DFT results

- a-Ta2O5 (4.7 OH/nm²), reaction [C4H9S]* + MoCl5 → Cl* + [C4H9S]MoCl4 at a full inhibitor layer of butanethiol (bound by BuSH + OH* → C4H9S* + H2O; 3.1 per nm²), slab cell with a surface area of 1.27 nm²: optB88-vdW//r2SCAN+rVV10 (remark: not checked against measurements; in the adsorbed product the ligand only bridges to the surface; one patch of a glass that a learned potential made; other bonds change too; the slab has a lower form) reaction energy from the separated reactants to the adsorbed products -1.33 eV
- amorphous Si3N4, surface groups: 4.3 NH2/nm² + 4.3 NH/nm², reaction Mo(PhEt)2 → Mo(PhEt)* + PhEt (Mo(PhEt)2 = bis(ethylbenzene)molybdenum) at a full inhibitor layer of butanal (bound by butanal → C4H8O*; 0.9 per nm²), surface cell area 1.16 nm², p = 10 Pa: transition-state theory on optB88-vdW//r2SCAN+rVV10 (remark: not checked against measurements; from a constrained structure, not a true saddle; its edge-sharing tetrahedra may be unusually reactive; one patch of a glass that a learned potential made; the slab has a lower form; with estimated vibrations) log10 of the fraction of impinging molecules that react at 250 °C -11.8
- fluorinated bixbyite Y2O3(111), with 3.1 bridging F per nm², etch step *YF2 + *O + HF(g) + H2O(g) → *YF2-F + *O-H + H2O(g) (HF splitting its H-F bond over YF2 and O, with H2O as the proton's relay), A = 1.94 nm² per surface cell: HSE06-D3(BJ)//r2SCAN+rVV10 (remark: not checked against measurements) combined adsorption energy of the two reactant molecules before reaction (negative = exothermic) -2.01 eV, energy of reaction between the separated reactants and the separated products -1.59 eV, minimum ΔE_rxn over the sites sampled (separated reactants → separated products) -1.60 eV, reaction energy to the adsorbed products, referenced to the separated reactants, excluding desorption -2.64 eV, ΔE_des of the gaseous product 1.05 eV
- Rh3Te2 (space group Cmcm), r2SCAN-optimized geometry with lattice parameters a < c < b: r2SCAN + Boltzmann transport with a constant relaxation time (remark: this method missed its lab check on Hall coefficients for a constant mean free path; the mean Hall coefficient's sign depends on the scattering that is assumed; so anisotropic that a polycrystal's value can lie far from the mean) ordinary RH (B ∥ a, B → 0, 295 K) -4.12 ×10⁻¹⁰ m³/C, ordinary RH at 295 K (H ∥ b, low-field limit, negative if electron-like) 3.15 ×10⁻¹⁰ m³/C, ordinary part of the weak-field Hall coefficient at 295 K for H//c (RH < 0 if electron-like) 1.97 ×10⁻¹⁰ m³/C, ordinary RH at 295 K (low-field limit, directional average, negative if electron-like) 0.335 ×10⁻¹⁰ m³/C
- polar orthorhombic (Pca21) HfO2 with La on 3.12% of the cation sites, Al on 3.12% of the cation sites and compensating vacancies on 1.56% of the O sites, stress-free, one quasi-random Hf30LaAlO63 cell, uniform polarization reversal with the polar and spacer layers swapping roles: LDA (remark: not checked against measurements; the band's highest image may be no saddle; another path to the same state is lower) transition-state energy for polarization switching, relative to the initial polar state 123.1 meV per formula unit
- the reaction Ru(C6H6)(chd)(g) + SiCl4(g) + H2(g) → RuSi(s) + 2 C6H6(g) + 4 HCl(g), chd: 1,3-cyclohexadiene: ωB97M(2) with measured sublimation enthalpies and rev-vdW-DF2's formation energy of the solid (remark: the same calculation in ωB97M-V missed its lab check) ΔH_rxn(298 K) 1.27 eV
- aqueous conversion of [Hf(C3H2O4)(OH)2(H2O)3] (distorted pentagonal bipyramidal, singlet, ligand bound by 2 carboxyl O) to [Hf(C3H2O4)(OH)2(H2O)2] (octahedral, singlet, ligand bound by 2 carboxyl O), balanced by liquid water; ligand, in any protonation state: malonate: LC-ωPBE-D3(BJ)/SMD//B3LYP-D4 with no outer waters (remark: not checked against measurements) ΔG°(25 °C) -16.7 kJ mol⁻¹
- Ru(0001) with a terrace F density of 1.0 per nm², etch step *RuO3 + *F → RuO3F(g) (the Ru is an adatom, and takes F from the terrace), A = 1.01 nm² per surface cell: rev-vdW-DF2//r2SCAN+rVV10 (remark: not checked against measurements; other bonds change too) activation energy 0.41 eV
- two-atom system of uncharged O and Cl in free space, lowest-energy electronic solution found, interaction potential in units of the bare nucleus–nucleus Coulomb energy: scalar-relativistic r2SCAN (remark: not checked against measurements) screening function at r = 0.35 Å 0.162, screening function at r = 0.4 Å 0.133, screening function at r = 0.45 Å 0.111, screening function at r = 0.5 Å 0.0950, screening function at r = 0.6 Å 0.0688, screening function at r = 0.7 Å 0.0452
- CuAu-I ordered GaInAs2 (space group P-4m2), point defect Cu_Ga, chemically ordered alloy, most stable configuration at every charge state: HSE (remark: not checked against measurements) change in charged-state formation energy at EF = VBM, q = -2, hydrostatic ΔV/V = -1.5% -25 meV, change in charged-state formation energy at EF = VBM, q = -2, hydrostatic ΔV/V = +1.5% 22 meV, change in defect formation energy at -2% biaxial strain in the (001) plane for charge state -2, with the Fermi level at the VBM -172 meV, formation enthalpy change of the defect in charge state -2 with uniaxial loading along the tetragonal-cell [100] direction to -1% strain, Fermi energy at the valence-band edge -116 meV, formation enthalpy change of the defect in charge state -2 with uniaxial loading along the tetragonal-cell [100] direction to +1% strain, Fermi energy at the valence-band edge -36 meV
- Al3Cu2 (space group P-3m1), point defect Cu_Al, Al 1a site: r²SCAN point-defect relaxation volume from a 180-site supercell calculation -3.7 Å³, shortest defect–Cu distance 2.51 Å, QTAIM charge of the Cu defect atom -0.16 e
- two-atom system of uncharged Al and V in free space, b = 0 trajectory on the lowest electronic state found, as a function of relative translational energy: scalar-relativistic PBE0 (remark: not checked against measurements) minimum internuclear distance at a collision energy of 1000 eV 0.4299 Å, minimum internuclear distance at a collision energy of 3000 eV 0.2787 Å
- interstitial hydrogen near the interfaces of a Hf0.5Zr0.5O2/SiO2 bilayer dielectric on Si(001), 6.5 Å into Si, measured from interface 1, the upper (001) Si face in contact with SiO2, 2 Si bonds (q = +1), 1 Si bonds (q = -1): HSE (remark: one site in one model; a metastable level; its depth differs with its charge; this method missed its lab check; includes rebonding) energy level above the valence band of silicon for a vertical change of charge state from +1 to 0 1.12 eV, structural relaxation energy after vertical charging, q = +1 to q = 0 0.22 eV, energy level above the valence band of silicon for a vertical change of charge state from 0 to +1 0.81 eV, structural relaxation energy after vertical charging, q = 0 to q = +1 0.10 eV, offset ΔQ of the potential energy minima in the configuration coordinate diagram, +1/0 5.4 amu^½ Å
- a-Al2O3 (7.2 OH/nm²), reaction O-H* + MoO2Cl2 → O-MoO2Cl* + HCl at a full inhibitor layer of pivalic acid (bound by tBuCOOH + OH* → C5H9O2* + H2O; 3.6 per nm²), slab cell with a surface area of 1.11 nm²: r2SCAN+rVV10 (remark: not checked against measurements; one patch of a glass that a learned potential made; other bonds change too; the slab has a lower form) E(separated products) − E(separated reactants) 2.16 eV
- SiH2OC(CH3)(CHC(CH3)(O)) adsorbed on Sc/Si-terminated ScSi(010) (axes c < a < b): rev-vdW-DF2 (remark: the program warned about an electronic state) Bader charge on the adsorbate (net) -1.96 e, work function change upon adsorption at one adsorbate per 1.16 nm² 0.53 eV, maximum harmonic vibrational wavenumber of the adsorbate 3056 cm-1
- monoclinic (P21/c) Hf0.5Zr0.5O2 with Ge on 6.25% of the cation sites, clamped to the polar phase's (001) plane at +1% biaxial strain, in its own lowest orientation, one quasi-random Hf15Zr15Ge2O64 cell: r2SCAN+rVV10 O effective coordination number 3.3, mean bond length around O 2.106 Å